## VZrN$_{2}$ (P4/mmm)
revPBE results
total magnetic moment per atom: 0.3 Bohr magnetons per atom

## PtMn$_{2}$Fe (Pmmm)
r²SCAN results
remark: not the ground state
total magnetic moment per atom: 2.4 Bohr magnetons per atom

## FeCr$_{4}$Li$_{5}$O$_{10}$ (R$\bar{3}$m)
r²SCAN results
total magnetic moment per atom: 0.9 Bohr magnetons per atom

## Co$_{3}$Fe$_{13}$ (P4/mmm), (001)-plane biaxial strain: -1.5%
GGA-PBE results
total magnetic moment per atom: 2.3 Bohr magnetons per atom

## cubic perovskite potassium trifluoroferrate(II)
PBEsol+U results
remark: not the ground state
total magnetic moment per atom: 0.0 Bohr magnetons per atom

## vanadium(II) oxide (I4/mmm), 8 GPa
PBE+U results
total magnetic moment per atom: 0.0 Bohr magnetons per atom

## beta-iron monoboride, +1.6% equibiaxial strain in (001), other strain components zero
r²SCAN results
total magnetic moment per atom: 1.0 Bohr magnetons per atom
measured: unstrained FeB (Pnma): saturation moment per atom = 0.56 μB (extrapolated to 0 K)

## CuAlCr4S8 (F-43m), +1.5% biaxial strain in the (001) plane
PBE0 results
total magnetic moment per atom: 0.9 Bohr magnetons per atom